Simulation summary

Formula & Space group & Case & Functional & Remark & Result \\
\hline
YSi & Cmcm & 0.2 at.% excess Y & PBEsol + transition-state theory with r2SCAN vibrations & the same calculation in r2SCAN missed its lab check on diffusion in compounds; a lower path may exist & Arrhenius activation energy at 300 °C of the net-transport (not tracer) diffusivity of whole formula units (along b) 4.86 eV; log10 of the net-transport (not tracer) diffusivity of whole formula units in cm²/s at 100 °C (along b) -66.0; log10 of the net-transport (not tracer) diffusivity of whole formula units in cm²/s at 300 °C (along b) -43.0; log10 of the net-transport (not tracer) diffusivity of whole formula units in cm²/s at 400 °C (along b) -36.7 \\
VAl3 & I4/mmm & 0.2 at.% excess V, D022 structure & PBEsol + transition-state theory with r2SCAN vibrations & the same calculation in r2SCAN missed its lab check on diffusion in compounds; a lower path may exist & Arrhenius activation energy at 300 °C of the net-transport (not tracer) diffusivity of whole formula units (along c) 2.56 eV; log10 of the net-transport (not tracer) diffusivity of whole formula units in cm²/s at 100 °C (along c) -37.2; log10 of the net-transport (not tracer) diffusivity of whole formula units in cm²/s at 300 °C (along c) -25.0; log10 of the net-transport (not tracer) diffusivity of whole formula units in cm²/s at 400 °C (along c) -21.7 \\
CaSi & Cmcm & 0.2 at.% excess Si & r2SCAN + transition-state theory with r2SCAN vibrations & this method missed its lab check on diffusion in compounds; uses lower magnetic states in which it wasn't relaxed; a lower path may exist & Arrhenius activation energy at 300 °C of the net-transport (not tracer) diffusivity of whole formula units (along a) 1.52 eV; log10 of the net-transport (not tracer) diffusivity of whole formula units in cm²/s at 100 °C (along a) -24.2; log10 of the net-transport (not tracer) diffusivity of whole formula units in cm²/s at 300 °C (along a) -17.1; log10 of the net-transport (not tracer) diffusivity of whole formula units in cm²/s at 400 °C (along a) -15.1; prefactor of the net-transport (not tracer) diffusivity of whole formula units (along a) 0.0002 cm²/s; activation volume of the net-transport (not tracer) diffusivity of whole formula units (along a) 1.16 atomic volumes \\
Rh2Si & Pnma & 0.2 at.% excess Rh & PBEsol + transition-state theory with r2SCAN vibrations & the same calculation in r2SCAN missed its lab check on diffusion in compounds; a lower path may exist & Arrhenius activation energy at 300 °C of the net-transport (not tracer) diffusivity of whole formula units (along c) 3.68 eV; log10 of the net-transport (not tracer) diffusivity of whole formula units in cm²/s at 100 °C (along c) -51.4; log10 of the net-transport (not tracer) diffusivity of whole formula units in cm²/s at 300 °C (along c) -34.3; log10 of the net-transport (not tracer) diffusivity of whole formula units in cm²/s at 400 °C (along c) -29.5 \\
WAl5 & P6_322 & 0.2 at.% excess W & RPBE + transition-state theory with r2SCAN vibrations & the same calculation in r2SCAN missed its lab check on diffusion in compounds; a lower path may exist & Arrhenius activation energy at 300 °C of the net-transport (not tracer) diffusivity of whole formula units (in the basal plane) 2.55 eV; log10 of the net-transport (not tracer) diffusivity of whole formula units in cm²/s at 100 °C (in the basal plane) -37.3; log10 of the net-transport (not tracer) diffusivity of whole formula units in cm²/s at 300 °C (in the basal plane) -25.3; log10 of the net-transport (not tracer) diffusivity of whole formula units in cm²/s at 400 °C (in the basal plane) -21.9 \\
RhSi & P2_13 & 0.2 at.% excess Rh & r2SCAN + transition-state theory with r2SCAN vibrations & this method missed its lab check on diffusion in compounds; a lower path may exist & Arrhenius activation energy at 300 °C of the net-transport (not tracer) diffusivity of whole formula units 0.72 eV; log10 of the net-transport (not tracer) diffusivity of whole formula units in cm²/s at 100 °C -18.3; log10 of the net-transport (not tracer) diffusivity of whole formula units in cm²/s at 300 °C -14.4; log10 of the net-transport (not tracer) diffusivity of whole formula units in cm²/s at 400 °C -13.5; prefactor of the net-transport (not tracer) diffusivity of whole formula units 9e-09 cm²/s; activation volume of the net-transport (not tracer) diffusivity of whole formula units -0.21 atomic volumes \\
Ta2Si & I4/mcm & 0.2 at.% excess Ta & r2SCAN + transition-state theory with r2SCAN vibrations & this method missed its lab check on diffusion in compounds; a lower path may exist & Arrhenius activation energy at 300 °C of the net-transport (not tracer) diffusivity of whole formula units (in the basal plane) 6.50 eV; log10 of the net-transport (not tracer) diffusivity of whole formula units in cm²/s at 100 °C (in the basal plane) -88.2; log10 of the net-transport (not tracer) diffusivity of whole formula units in cm²/s at 300 °C (in the basal plane) -57.6; log10 of the net-transport (not tracer) diffusivity of whole formula units in cm²/s at 400 °C (in the basal plane) -49.1; prefactor of the net-transport (not tracer) diffusivity of whole formula units (in the basal plane) 0.3 cm²/s; activation volume of the net-transport (not tracer) diffusivity of whole formula units (in the basal plane) 0.81 atomic volumes \\
NbSi2 & P6222 & 0.2 at.% excess Si & RPBE + transition-state theory with r2SCAN vibrations & the same calculation in r2SCAN missed its lab check on diffusion in compounds; a lower path may exist & Arrhenius activation energy at 300 °C of the net-transport (not tracer) diffusivity of whole formula units (in the basal plane) 4.13 eV; log10 of the net-transport (not tracer) diffusivity of whole formula units in cm²/s at 100 °C (in the basal plane) -58.9; log10 of the net-transport (not tracer) diffusivity of whole formula units in cm²/s at 300 °C (in the basal plane) -39.2; log10 of the net-transport (not tracer) diffusivity of whole formula units in cm²/s at 400 °C (in the basal plane) -33.9 \\
VSi2 & P6_222 & stoichiometric crystal & PBEsol + transition-state theory with r2SCAN vibrations & the same calculation in r2SCAN missed its lab check on diffusion in compounds; leaves out a mechanism that could be faster; a lower path may exist & Arrhenius activation energy at 300 °C of the net-transport (not tracer) diffusivity of whole formula units (along c) 6.91 eV; log10 of the net-transport (not tracer) diffusivity of whole formula units in cm²/s at 100 °C (along c) -90.9; log10 of the net-transport (not tracer) diffusivity of whole formula units in cm²/s at 300 °C (along c) -58.4; log10 of the net-transport (not tracer) diffusivity of whole formula units in cm²/s at 400 °C (along c) -49.3 \\
AlCu3 & Pmmn & 0.2 at.% excess Al, with the a axis shorter than b & RPBE + transition-state theory with r2SCAN vibrations & the same calculation in r2SCAN missed its lab check on diffusion in compounds; leaves out a mechanism that could be faster; a lower path may exist & Arrhenius activation energy at 300 °C of the net-transport (not tracer) diffusivity of whole formula units (along a) 1.56 eV; log10 of the net-transport (not tracer) diffusivity of whole formula units in cm²/s at 100 °C (along a) -23.9; log10 of the net-transport (not tracer) diffusivity of whole formula units in cm²/s at 300 °C (along a) -16.9; log10 of the net-transport (not tracer) diffusivity of whole formula units in cm²/s at 400 °C (along a) -14.7 \\
AuAl2 & Fm-3m & 0.2 at.% excess Au & RPBE + transition-state theory with r2SCAN vibrations & the same calculation in r2SCAN missed its lab check on diffusion in compounds; a lower path may exist & Arrhenius activation energy at 300 °C of the net-transport (not tracer) diffusivity of whole formula units 1.65 eV; log10 of the net-transport (not tracer) diffusivity of whole formula units in cm²/s at 100 °C -25.2; log10 of the net-transport (not tracer) diffusivity of whole formula units in cm²/s at 300 °C -17.3; log10 of the net-transport (not tracer) diffusivity of whole formula units in cm²/s at 400 °C -15.1 \\
TiSi2 & Cmcm & 0.2 at.% excess Ti & RPBE + transition-state theory with r2SCAN vibrations & the same calculation in r2SCAN missed its lab check on diffusion in compounds; leaves out a mechanism that could be faster; a lower path may exist & Arrhenius activation energy at 300 °C of the net-transport (not tracer) diffusivity of whole formula units (along b) 5.38 eV; log10 of the net-transport (not tracer) diffusivity of whole formula units in cm²/s at 100 °C (along b) -67.8; log10 of the net-transport (not tracer) diffusivity of whole formula units in cm²/s at 300 °C (along b) -42.6; log10 of the net-transport (not tracer) diffusivity of whole formula units in cm²/s at 400 °C (along b) -35.6 \\